Simulation summary

Sr$_2$PbS$_3$ (#71); r2SCAN+rVV10; electron effective mass m* 0.27 m₀
La$_2$NiBeI (#187); r2SCAN+rVV10; (V$_{xx}$ − V$_{yy}$)/V$_{zz}$ at the Be site 0.00; Be quadrupolar coupling magnitude 0.600 MHz; highest-frequency Be NQR line 0.300 MHz; electric field gradient V$_{zz}$ at I 12.4 ×10²¹ V/m²; (V$_{xx}$ − V$_{yy}$)/V$_{zz}$ at the I site 0.00; I quadrupolar coupling magnitude 207 MHz